Computed values

r2SCAN predicts that monoclinic Pb4SnSe2Te3 (No. 8) has a lattice parameter along the a axis of 7.787 Å, a lattice parameter b of 4.496 Å and a lattice parameter c of 18.54 Å.
r2SCAN predicts that O incorporated on the N sublattice (O_N) (site 4 of 8) in monoclinic ordered Sn0.5Si2.5N4 (No. 6) (O doping level: 6.25%) has a lattice parameter along the a axis of 7.852 Å, a lattice parameter b of 2.974 Å, a lattice parameter c of 7.917 Å, a doped-site bond distance d_avg, averaged over the 2 nearest neighbours of 1.681 Å and a change in average atomic volume of 1.656 %.
r2SCAN gives P incorporated on the C sublattice (P_C) in rhombohedral TiNbC2 (No. 166) (substitution level 1/14) a lattice parameter along the a axis of 3.155 Å, a lattice parameter c of 15.43 Å, a doped-site bond distance d_avg, averaged over the 6 nearest neighbours of 2.378 Å and a change in average atomic volume of 3.349 %.
PBE predicts that C incorporated on the B sublattice (C_B) in hexagonal ScCo3B2 (No. 191) (C doping level: 16.7%) has a lattice parameter along the a axis of 4.881 Å, a lattice parameter c of 2.950 Å, a doped-site bond distance d_avg, averaged over the 6 nearest neighbours of 1.962 Å and a change in average atomic volume of -0.815 %.
r2SCAN gives B incorporated on the C sublattice (B_C) in hexagonal LiC6 (No. 191) (B doping level: 2.78%) a lattice parameter along the a axis of 4.325 Å, a lattice parameter c of 3.686 Å, a doped-site bond distance d_avg, averaged over the 3 nearest neighbours of 1.486 Å and a change in average atomic volume of 1.543 %.
PBEsol predicts that orthorhombic TiHf2O6 (No. 21) has a lattice parameter along the a axis of 6.068 Å, a lattice parameter b of 10.25 Å and a lattice parameter c of 6.582 Å.
PBEsol predicts that Zn incorporated on the Al sublattice (Zn_Al) (site 2 of 2) in orthorhombic InGaAlAs3 (No. 25) (Zn doping level: 25%) has a lattice parameter along the a axis of 4.091 Å, a lattice parameter b of 12.21 Å, a lattice parameter c of 5.849 Å, a doped-site bond distance d_avg, averaged over the 4 nearest neighbours of 2.440 Å and a change in average atomic volume of -0.442 %.
r2SCAN predicts that Li3Pb (Fm-3m) has a lattice parameter along the a axis of 6.645 Å. Measurements on it find a = 6.687 Å (β-Li3Bi type, X-ray diffraction).
PBE predicts that orthorhombic ordered Cd0.25Zn0.75Se0.25S0.5Te0.25 (No. 25) has a lattice parameter along the a axis of 4.099 Å, a lattice parameter b of 4.123 Å, a lattice parameter c of 11.68 Å, a density of 4.874 g/cc, a ⟨dNN⟩ of 2.467 Å and a mean separation ⟨d⟩ between selenium and its 4 closest neighbors of 2.571 Å.
PBE gives Ti incorporated on the Sc sublattice (Ti_Sc) in rhombohedral ScBiFe2O6 (No. 146) (substitution level 1/4) (remark: not the ground state) a lattice parameter along the a axis of 5.428 Å, a lattice parameter c of 14.50 Å, a doped-site bond distance d_avg, averaged over the 6 nearest neighbours of 2.014 Å and a change in average atomic volume of 0.314 %.
PBEsol predicts that Al incorporated on the Ga sublattice (Al_Ga) (site 1 of 2) in rhombohedral ScInGa2O6 (No. 146) (substitution level 1/8) has a lattice parameter along the a axis of 5.176 Å, a lattice parameter c of 14.02 Å, a doped-site bond distance d_avg, averaged over the 6 nearest neighbours of 1.947 Å and a change in average atomic volume of -0.756 %.
r2SCAN predicts that Ga incorporated on the Sn sublattice (Ga_Sn) (next to 2 C) in orthorhombic Sn2Si2CGe3 (No. 25) (Ga doping level: 25%) has a lattice parameter along the a axis of 3.875 Å, a lattice parameter b of 7.522 Å, a lattice parameter c of 5.638 Å, a doped-site bond distance d_avg, averaged over the 2 nearest neighbours of 2.151 Å and a change in average atomic volume of -3.523 %.